crystal & space group & theory & result \\
\hline
Y2RhIrGa & Imm2 & r²SCAN & DOS(E_F) (with SOC) 0.48 per eV per atom \\
ScW2Mo8 & C2/m, #12 & r²SCAN & DOS(E_F) (with SOC) 0.50 per eV per atom \\
LaY5Sb6 & C2/m, #12 & r2SCAN+rVV10 & DOS(E_F) (with SOC) 0.12 per eV per atom \\
Y2Pt4CuSi3 & P-4m2 & r²SCAN & DOS(E_F) (with SOC) 0.43 per eV per atom; cohesive energy E_c including the spin-orbit interaction 5.72 eV/atom \\
NbIrP & Pnma, #62 & r²SCAN & DOS(E_F) (with SOC) 0.34 per eV per atom; cohesive energy E_c including the spin-orbit interaction 6.20 eV/atom \\
HfPd5Si & P4/mmm, #123 & r²SCAN & DOS(E_F) (with SOC) 0.20 per eV per atom \\
La3Au2Ga4 & C2/m, #12 & r²SCAN & DOS(E_F) (with SOC) 0.50 per eV per atom \\
La2Au3GaAl4 & P-4m2 & r²SCAN & DOS(E_F) (with SOC) 0.38 per eV per atom \\
HfCrSi & P-62m & r²SCAN & DOS(E_F) (with SOC) 0.34 per eV per atom; cohesive energy E_c including the spin-orbit interaction 5.31 eV/atom \\
TlCuSbTe3 & P21/m, #11 & r2SCAN+rVV10 & DOS(E_F) (with SOC) 0.38 per eV per atom \\
WPd4Au & Pmmm, #47 & r²SCAN & DOS(E_F) (with SOC) 0.54 per eV per atom \\
Hf10RuSb5 & I422, #97 & r²SCAN & DOS(E_F) (with SOC) 0.50 per eV per atom \\